Calculated properties

compound; space group; experiment; functional; theoretical band gap [eV]
orthorhombic RbCuPu2Se4; Cmcm; -; r2SCAN+rVV10; 0.46
tetragonal Sr2Ga7Si; P-4m2; -; r²SCAN; 0.00
NaSr3Be3(BO3)3F4; R3m; -; HSE06; 6.77
orthorhombic K3TiF8; Cmcm; -; HSE06; 4.38
CuSeS; P213; CuSeS (phase not stated): band gap = 0 eV (a metal, no gap); HSE06; 0.00
monoclinic Cd3TeO6 (tricadmium tellurate); P2_1/c; -; HSE06; 2.38
Li4Mn(BO3)2; Pnnm; -; HSE06; 4.92
orthorhombic C2H6AlCl3Te; Pbcm; -; HSE06; 4.96
orthorhombic NbPt2; Immm; -; r²SCAN; 0.00
tetragonal K3PdCl5; P4/mbm; -; HSE06; 3.16
orthorhombic Pd2BiSb; Pbcm; -; HSE06; 0.00
MgCrPuO6; P21/c; -; HSE06; 2.51
rhombohedral La4N3; R-3m; -; HSE06; 0.00
tetragonal La2ZnSi2; P4/mbm; -; HSE06; 0.00
hexagonal La3CuSnSe7; P6_3; -; HSE06; 2.18
tetragonal Na3Li2I3Br2; I4/mmm; -; HSE06; 4.73